Calculated properties

ZnPdNbY (#6) was studied in GGA-PBE, where its average of the 5 shortest interatomic distances from the Pd site equals 2.766 angstrom.